DFT results

Q: What does r2SCAN give for the calcium iron nickel silicide CaFeNiSi2 (I-4m2, No. 119)?
A: The lattice parameter along the a axis is 3.884 Å and the c is 9.926 Å.